| compound | space group | functional | computed minimum direct energy gap [eV] |
|---|---|---|---|
| orthorhombic O4TeZr | Cmmm | r2SCANh | 2.608 |